Computed values

At the GGA-PBEsol level, the (110) surface of MnZn in Pm-3m (6.2 Å film) shows an average nearest-neighbor distance ⟨d<sub>NN</sub>⟩ of 2.547 angstrom, a geometric slab thickness excluding atomic radii of 4.335 angstrom and a shortest interatomic distance d<sub>min</sub> of 2.545 angstrom. At the PBEsol+D3(BJ) level, a two-dimensional (2D) nanosheet of skippenite (Bi<sub>2</sub>Se<sub>2</sub>Te) (1-layer slab) shows an ionization potential (IP) of 5.73 eV. According to r²SCAN, orthorhombic B<sub>2</sub>CoFe in Pmn2<sub>1</sub>, no. 31 has a total magnetic moment per atom of 0.30 μ_B/atom. According to PET-OMat-S (machine-learned potential), monoclinic CGe<sub>2</sub>Si<sub>8</sub>Sn in Cm, no. 8 (remark: doubtful: the cell and its end members may not have kept one structure) has a formation energy referenced to the P1 phases of SnGe<sub>3</sub>Si<sub>8</sub> and SnC<sub>3</sub>Si<sub>8</sub> of 83.67 meV atom⁻¹. At the PBE+D3(BJ) level, In at the Hf position (InHf) in trigonal HfTe<sub>2</sub> in P-3m1, no. 164 (1 of 9 replaced) shows a near-Fermi-level density of states (DOS, window half-width ≈ 0.4 eV) of 0.309 states/eV per atom. At the PBE+D3(BJ) level, AlGa3P4 in P-43m shows a formation energy referenced to the F-43m phases of AlP and GaP of 2.327 meV atom⁻¹. According to r²SCAN, a neutral Mo-on-W antisite in TaWMo in I4mm (27-atom cell, from the pure elements) has a formation energy of -0.08 eV. At the HSE06@PBE level, the trigonal ordered Cd<sub>0.5</sub>Zn<sub>0.5</sub>O (11-20) surface in P3m1, no. 156 (5.2-Å-thick slab) shows a theoretical band gap of 2.47 eV.